Calculated properties

Calculations on a Zn atom (bonded to 5 O; 3.86 Å from the defect) at an O vacancy holding two H (charge +2; as one H on metal and a hydroxyl; the missing O was bonded to 2 In and 2 Ga; nearest metals Ga at 1.8 Å, In at 2.0 Å, Ga at 2.4 Å, In at 2.6 Å and In at 3.7 Å) in amorphous InGaZnO₄ generated with a cooling rate of 270 K/ps with r2SCAN meta-GGA (remark: such values missed their lab check; a learned potential made the glass; the sign means little, as η is near 1) yield a ⁶⁷Zn quadrupolar coupling constant C_Q of -12.8 MHz and an asymmetry ηQ of the quadrupole coupling tensor of 0.96.